Formula  System  Method  Remark  Result
InGaZnO4 (amorphous, bare surface)  N atom (bonded to 2 C and Sn, and to In of the surface) of intact adsorbed Sn(NMe2)4, adsorbate coverage of 0.86 per nm²  r2SCAN on r2SCAN+rVV10 geometries  one small patch, and a learned potential made the glass  initial-state Bader charge of N (no core hole) -1.22 e; atoms-in-molecules (AIM) charge on N with the core vacancy present and its charge counted -1.19 e; core-hole-induced increase in the adsorbate's Bader electron count (overestimates CT) 0.28
amorphous InGaZnO_x (In/Ga/Zn molar ratio 1/3/2)  O atom (neighbours Ga at 1.78 Å (which has 3 O), Zn at 1.96 Å (5 O), Zn at 2.03 Å (4 O); 3.0 Å from the defect) at an O vacancy (charge +1; the missing O was bonded to 1 In and 3 Ga; nearest metals Ga at 1.6 Å, Ga at 1.8 Å, Ga at 2.3 Å, In at 2.4 Å and Ga at 3.2 Å)  r²SCAN  a learned potential made the glass; this form is never the stable one in HSE06  atomic s spin population ρs in the PAW sphere 0.004 electrons; p component of the local spin magnetization in the PAW sphere 0.095 electrons
water-induced Si–Ge bond scission in aqueous Si(OH)3-GeH3 (a molecular model of SiGe)  associative reaction in pure water with 3 more waters included explicitly  ωB97M-V/C-PCM//B3LYP-D4  this method missed its lab check; in ωB97M-V/SMD it lies below a neighboring minimum, so is no barrier from that side  free energy of the Si–O bond-forming transition state TS1 relative to the isolated reactants at 25 °C 52.9 kJ mol⁻¹; ΔG(separated reactants → H-transfer TS3) at 25 °C 45.9 kJ mol⁻¹
a-SiO2 with a surface OH coverage of 4.1 per nm²  RuO4 adsorbed on a full inhibitor layer of acetic acid (bound by AcOH + OH* → C2H3O2* + H2O; 3.4 per nm²), less one molecule per cell,, supercell area of 1.45 nm²  HSE06-D3(BJ)//r2SCAN+rVV10  not checked against measurements; one patch of a glass that a learned potential made; the slab has a lower form  molecular ΔE_ads (negative for binding) -0.54 eV
a-HfO2 with a surface OH coverage of 6.7 per nm²  reaction O-H* + Hf(MeCp)2Me2 → O-Hf(MeCp)2Me* + CH4 (Hf(MeCp)2Me2 = dimethylbis(methylcyclopentadienyl)hafnium) at a full inhibitor layer of (dimethylamino)trimethylsilane (bound by SiMe3(NMe2) + H* → SiC3H9* + C2H7N; 2.5 per nm²), supercell area of 1.19 nm²  r2SCAN+rVV10  not checked against measurements; a surface atom is drawn up, over an unknown barrier; an unconfirmed saddle; one patch of a glass that a learned potential made  TS energy relative to separated reactants 1.68 eV; activation energy from the adsorbed state 2.42 eV; transition-state destabilization by the inhibitor (positive if raised), inhibited minus uninhibited surface at their respective best sites 2.19 eV
Si  tellurium–hydrogen complex (Te_Si–H_i), charge state +1, C_3v symmetry  r²SCAN  -  defect bond length d_H-Si from a single-k-point calculation in the 64-site supercell 1.525 Å; net spin magnetic moment 0 μ_B
oxygen vacancy near the a-SiO2/a-InGaZnO4 interface  5.9 Å into the amorphous SiO2 from interface 2, total charge 0, reaction: Si-Si + H2O → Si-OH + H-Si  RPBE  one path at one site in one model; not checked against measurements  energy of the reaction-path starting point relative to the neutral site and H2O at infinite separation 0.27 eV; apparent reaction barrier measured from the isolated neutral site and gaseous H2O 2.27 eV; FS energy referenced to the separated reactants, neutral site and gas-phase H2O 0.80 eV
bare W(110)  bis(ethylbenzene)molybdenum adsorbed on a full inhibitor layer of trimethoxy(propyl)silane (bound by Si(nPr)(OMe)3 → SiC5H13O2* + CH2O* + ½ H2; 2.0 per nm²), 1.48 nm² cell  rev-vdW-DF2//r2SCAN+rVV10  not checked against measurements; the reference layer relaxed to a lower form  molecular ΔE_ads (negative for binding) -0.77 eV
hydroxylated α-Al2O3(0001), with 15.3 bridging OH per nm²  band of the bend of OH bonded to two Al (the 3rd highest in wavenumber of 3 such; one mode per cell) at the reacting site before the step O-H* + SiMe2(NMe2)2 → O-SiMe2(NMe2)* + HNMe2, 1.4 nm² cell  GGA-PBEsol  not checked against measurements; less sure, as it couples to atoms that were held  IR intensity per cell from the dynamic dipole normal to the surface 8.8 km/mol
clean and atomically smooth fcc Rh(111) surface  1×1 lateral periodicity  r²SCAN  -  relative change of the spacing between the first and second atomic layers on relaxation -2.0 %
amorphous Si3N4 with 4.3 NH2 and 4.3 NH per nm²  tricarbonyl(trimethylenemethane)ruthenium adsorbed on a full inhibitor layer of butanoic acid (bound by nPrCOOH + NH2* → C4H7O2* + NH3; 4.3 per nm²), less one molecule per cell,, 1.16 nm² cell, gas at 10 Pa  transition-state theory on HSE06-D3(BJ)//r2SCAN+rVV10  not checked against measurements; one patch of a glass that a learned potential made; the slab has a lower form; with estimated vibrations  log10(equilibrium coverage) of the molecularly adsorbed species at 250 °C, as a fraction of sites and with reactions neglected -8.6
Se-substituted GaN (P63mc, N-site dopant fraction 2.08%, dopant density 9.2×10²⁰ cm⁻³)  regularly spaced neutral dopants, constrained to the pristine r2SCAN cell, no SO coupling  HSE06 on r2SCAN geometries  not checked against measurements  Fermi level position above the CBM 1.165 eV